Simulation summary

Within PBEsol, TaNb3N4 (space group P-6m2) (under biaxial strain of +1.5% in the (10-10) plane) is found to have a V/N of 10.6 A^3/atom. MnFePdNi5 (space group P4/mmm) was studied in PET-OMat-S (machine-learned potential), where its V/N equals 11.8 A^3/atom. Within PET-OMAD-S (machine-learned potential), AuCuIn (space group F-43m) is found to have a V/N of 19.6 A^3/atom. Within PBEsol, VCo2Pb (space group Fm-3m) is found to have a V/N of 13.8 A^3/atom.